First-principles data

With HSE06 ΔSCF, we obtain for a Zr atom (bonded to 6 O at 1.98 to 2.39 Å; 3.7 Å into the amorphous Hf0.5Zr0.5O2 from the SiO2/Hf0.5Zr0.5O2 interface nearest the channel's lower face) in a stack of Si(001)/SiO<sub>2</sub>/Hf<sub>0.5</sub>Zr<sub>0.5</sub>O<sub>2</sub> stack (remark: atoms' shifts narrowly missed their lab check; one small model of the interface; a final state kept from drawing electrons into an empty level) a core-level Zr 3d binding-energy shift (relative to the mean line inside the amorphous Hf0.5Zr0.5O2) of -0.26 eV.
Calculations on the reaction H2(g) → H* + H* (dissociative adsorption; H goes to the Al adatom and H to the N rest atom) at an adatom and the nearest rest atom (bare Al and bare N) on bare AlN(000-1)-2×2 surface with Al adatoms (1.00 nm² cell) with HSE06-D3(BJ)//r2SCAN+rVV10 (remark: r2SCAN+rVV10 missed its lab check on barriers) yield an activation barrier (from the adsorbed state) of 0.38 eV, a transition-state energy (relative to the separated reactants) of 0.13 eV and a reverse barrier of 2.86 eV.
With HSE, we obtain for nitrogen incorporated in place of oxygen in an amorphous Ga-Zn-O network (Ga-to-Zn ratio of 1 to 2) (at an O site originally bonded to Ga at 1.85 Å, Zn at 1.97 Å, Zn at 2.02 Å, Zn at 2.12 Å) (remark: a learned potential made the glass; not checked against measurements, and a related check on crystals missed; one site in one model) a transition level above valence band (+1/-1) of 1.60 eV.
Calculations on the gas-phase dissociative ionization e⁻ + Co(CO)(NO)(NCMe) → Co(CO)(NCMe) + NO⁺ + 2 e⁻ (NCMe: acetonitrile) with PBE0-D3(BJ)//ωB97X-D3(BJ) (remark: not checked against measurements; the double hybrid and the other functionals disagree) yield a thermochemical threshold energy at 0 K of 11.27 eV.
Calculations on an O<sub>i</sub> center in wurtzite ZnO (P6<sub>3</sub>mc) (charge +1, spin 1/2, about C1 symmetry, nucleus: Zn with 4 O at 1.91 to 2.07 Å, 2.07 Å from the atom with the most spin) with r2SCAN on HSE06 geometries (remark: the isotropic part lacks core polarization) yield an isotropic ⁶⁷Zn hyperfine coupling a of -10.2 MHz and an axial ⁶⁷Zn hyperfine coupling b (A∥ = a + 2b) of 2.66 MHz.
With GGA-PBEsol, we obtain for the close-packed A-step edge (square microfacet) on the (111) face of Al<sub>3</sub>Sc (L12 structure, unreconstructed, one layer high, from the vicinal (223) surface with terraces 11.6 Å wide, second lowest-energy edge termination in PBEsol at midway chemical potentials, whose least coordinated atom is Al with 7 neighbours, with 0.33 fewer Sc atoms per period than the crystal and its terraces would have) a lowering of the step energy by relaxation (per period) of 24 meV, a number of missing neighbours per period (within 3.46 Å, beyond the terraces') of 4, a step period of 5.76 Å and a step height of 2.35 Å.
With rev-vdW-DF2 on r2SCAN+rVV10 geometries, we obtain for Zn single atom + V_S(top) in free-standing 1T-ZrS<sub>2</sub> monolayer (remark: not checked against measurements; assumes that the spin changes freely) a barrier to pass through the sheet from where it lands (from above) of 1.85 eV and a barrier to pass through the sheet from where it lands (from below) of 0.58 eV.
Calculations on an N atom (in C6H18N3Ti; bonded to 2 C and Ti; one of 3 alike) of the adsorbed product of the step Si-H* + Ti(NMe2)4 → Si-Ti(NMe2)3* + HNMe2 on hydrogen-passivated Si(100)-2×1 surface with a single H on every dimer atom (coverage 0.85 per nm²) with PBEsol ΔSCF on r2SCAN+rVV10 geometries (remark: not checked against measurements; the product may have lower forms) yield a core-level N 1s binding-energy shift (relative to N bonded to 2 C and Ti in gaseous Ti(NMe2)4) of 0.13 eV.
With r2SCAN+rVV10//rev-vdW-DF2, we obtain for the reaction Co(tmeda)* → Co* + tmeda* on Si-terminated CoSi2(111) precovered with 2.7 Co per nm² (1.12 nm² cell, tmeda: tetramethylethylenediamine) (remark: the same calculation in rev-vdW-DF2 missed its lab check on clean surfaces' barriers; the barrier may be far too high, as the path may not begin at the reactant's lowest pose; may include the slab's own magnetism) an energy of the transition state less that on the clean surface, both relative to the gas of 0.96 eV.
With r²SCAN, we obtain for the 10 O atoms (those within 4 Å of the defect) at an O vacancy (charge +2; the missing O was bonded to 2 Ga and 1 Zn; nearest metals Ga at 1.9 Å, Ga at 2.0 Å, Zn at 2.7 Å, Zn at 2.8 Å and Zn at 3.2 Å) in amorphous InGaZnO4 (cooled at 3 K/ps) (remark: not checked against measurements; a learned potential made the glass; without the cell's charged background, about 0.2 eV higher per unit of positive charge) a mean initial-state O 1s binding-energy shift (relative to the same atoms without the defect) of 0.31 eV.
Calculations on the gas-phase dissociation ZnCl2(PMe3) → ZnCl(PMe3) + Cl with PBE0-D3(BJ)//ωB97X-D3(BJ) (remark: not checked against measurements) yield a bond dissociation energy at 0 K of 4.63 eV.
Calculations on the gas-phase reaction CoCp(CO)(NCMe) → CoCp(NCMe) + CO (NCMe: acetonitrile) with a collision-limit estimate on CCSD(T)//PBE0-D3(BJ) (remark: not checked against measurements; a ground state's spin is unsure; a large T1 diagnostic) yield a log10 of an upper bound on the high-pressure rate constant in s⁻¹ (200 °C) of 1.6, a log10 of an upper bound on the high-pressure rate constant in s⁻¹ (300 °C) of 4.5 and a log10 of an upper bound on the high-pressure rate constant in s⁻¹ (400 °C) of 6.6.
Calculations on the exchange reaction NbCl<sub>5</sub>(g) + AlH(CH<sub>3</sub>)<sub>2</sub>(g) → NbHCl<sub>4</sub>(g) + Al(CH<sub>3</sub>)<sub>2</sub>Cl(g) with ωB97X-D3(BJ) yield a transition-state entropy at 298 K and 1 bar (relative to the separated reactants, singlet path, step 2 of 2) of -182.0 J/(mol K) and a zero-point contribution to the transition-state enthalpy (relative to the separated reactants, singlet path, step 2 of 2) of 10.9 kJ/mol.
Calculations on the reaction Cu(cyclo[CCHCHCHCH])* → Cu* + cyclo[CCHCHCHCH]* on Al-terminated θ-CuAl2(001) with harmonic transition-state theory on r2SCAN+rVV10//rev-vdW-DF2 (remark: the same calculation in rev-vdW-DF2 missed its lab check on barriers; the surface itself rearranges; the saddle has no imaginary mode on a rigid slab) yield a log10 of the backward rate constant in s⁻¹ (300 °C, per site at unit coverages) of 11.2.
Calculations on randomly placed Si atoms on V sites in V3Si (Pm-3n) (6.2 per 100 lattice sites, or 8% of the V sites, atoms at rest, averaged over directions) with PBEsol + Kubo-Greenwood (remark: not checked against measurements) yield a residual resistivity of 116 μΩ cm and a residual resistivity per defect concentration of 19 μΩ cm per % of sites.
With ωB97M-V//ωB97X-D3(BJ), we obtain for the gas-phase dissociative ionization e⁻ + InH3(OH2) → InH2(OH2)⁺ + H + 2 e⁻ (remark: not checked against measurements) a thermochemical threshold energy at 0 K of 8.89 eV.
Calculations on monoclinic (P21/c) ZrO2 with Al on 12.5% of the cation sites and Ta on 12.5% of the cation sites (stress-free, one quasi-random Zr24Al4Ta4O64 cell) with r2SCAN+rVV10 (remark: not checked against measurements) yield a mean optical permittivity of 4.80.
With GGA-PBEsol, we obtain for polar orthorhombic (Pca21) Hf0.5Zr0.5O2 with Sr on 3.12% of the cation sites and compensating vacancies on 1.56% of the O sites ((111) film at -2% biaxial strain, one quasi-random Zr16Hf15SrO63 cell, single domain, axis 1 the long one and 3 along the polarization as counted from fluorite) (remark: not checked against measurements) a piezoelectric constant e33 of -1.94 C/m², a piezoelectric constant e31 of -1.12 C/m², a piezoelectric constant e32 of -1.85 C/m², a piezoelectric constant e15 of -0.15 C/m² and a piezoelectric constant e24 of 0.70 C/m².
With r2SCAN+rVV10, we obtain for Cr adatom on freestanding h-BN monolayer with one missing hexagonal ring (six atoms) (remark: not checked against measurements; the atom falls into the opening, which then holds it; leaving the opening costs more) a barrier to pass through the sheet from where it lands of 0.00 eV.
Calculations on an O atom (neighbours In at 2.01 Å (which has 5 O), In at 2.08 Å (5 O), In at 2.09 Å (6 O)) in amorphous indium zinc oxide with an atomic In:Zn ratio of 5:1 (defect-free, quenched sample 1) with HSE06 ΔSCF on r2SCAN geometries (remark: not checked against measurements; a learned potential made the glass) yield a core-level O 1s binding-energy shift (relative to its element's mean in the defect-free film) of 0.31 eV.
Calculations on a Zn atom (bonded to 4 O; 3.86 Å from the defect) at interstitial H (charge -1; as H on metal; nearest metals Zn at 1.7 Å, Zn at 1.9 Å, Zn at 2.3 Å, Zn at 2.6 Å and Zn at 3.1 Å) in amorphous In-Zn oxide (In:Zn = 1:5) with r²SCAN (remark: such values missed their lab check; a learned potential made the glass; usually not the lowest form at this charge) yield a quadrupole coupling C_Q of ⁶⁷Zn of 29.1 MHz and a field-gradient asymmetry η of 0.18.
Calculations on the reaction [C4H9S]* + MoO2Cl2 → Cl* + [C4H9S]MoO2Cl at a full inhibitor layer of butanethiol (bound by BuSH + OH* → C4H9S* + H2O; 4.1 per nm²), less one molecule per cell, on a-MoO<sub>3</sub> surface (4.1 OH nm⁻²) representing the native oxide of molybdenum (1.46 nm² cell, gas at 10 Pa) with transition-state theory on r2SCAN+rVV10 (remark: not checked against measurements; from a constrained structure, not a true saddle; one patch of a glass that a learned potential made; with estimated vibrations) yield a log10 of the prefactor of the reaction from the adsorbed state in s⁻¹ (400 °C) of 13.2 and a log10 of the rate constant of the reaction from the adsorbed state in s⁻¹ (400 °C) of 4.0.
With r²SCAN, we obtain for Si-doped o-HfO<sub>2</sub> (Pca2₁) at 6.25% of the cation sites, with the dopants layered in successive adjacent cation planes perpendicular to b (stress-free, Hf30Si2O64 cell, uniform polarization reversal through the tetragonal structure) (remark: not checked against measurements) an energy of the reversed state relative to the start, with the dopants left in place of 0.4 meV per formula unit and a spontaneous polarization (half the charge switched along c) of 30.5 μC/cm².
Calculations on the electron-induced dipolar dissociation of gaseous SbHBr<sub>2</sub> into Br⁻ and SbHBr⁺ with B2GP-PLYP-D3(BJ)//ωB97X-D3(BJ) (remark: not checked against measurements) yield a thermochemical threshold energy at 0 K of 7.76 eV.